[RPBE//r²SCAN+rVV10] bare Ru(0001), full inhibitor layer of benzoic acid (bound by PhCOOH → C7H5O2* + ½ H2), 1.57 nm² cell, 1.9 molecules per nm² (remark: r2SCAN+rVV10 missed its lab check on layers' densities and losses): mean reaction energy per molecule = -0.56 eV, reaction energy of putting back the most weakly held molecule = -0.45 eV
[r²SCAN+rVV10] pristine Mo(110), full inhibitor layer of trimethoxy(propyl)silane (bound by Si(nPr)(OMe)3 → SiC5H13O2* + CH2O* + ½ H2), grafting density 2.0 molecules/nm², 1.54 nm² simulation cell (remark: this method missed its lab check on layers' densities and losses; the first product reacted further): mean reaction energy per molecule = -2.32 eV, reaction energy of putting back the most weakly held molecule = -2.15 eV
[RPBE//r²SCAN+rVV10] pristine W(110), full inhibitor layer of butylamine (bound by BuNH2 → C4H10N* + ½ H2), grafting density 6.1 molecules/nm², 1.48 nm² simulation cell (remark: r2SCAN+rVV10 missed its lab check on layers' densities and losses; this form may be reached only by further steps): mean reaction energy per molecule = 0.01 eV, reaction energy of putting back the most weakly held molecule = 1.19 eV
[optB88-vdW//r²SCAN+rVV10] amorphous SiO2 with 4.1 OH per nm², full inhibitor layer of benzotriazole (bound by benzotriazole + OH* → C6H4N3* + H2O), 1.45 nm² cell, 2.1 molecules per nm² (remark: r2SCAN+rVV10 missed its lab check on layers' densities and losses; one patch of a glass that a learned potential made; the full layer is unfavourable at 200 °C and 100 Pa; the slab has a lower form): mean reaction energy per molecule = 0.10 eV, reaction energy of putting back the most weakly held molecule = 0.20 eV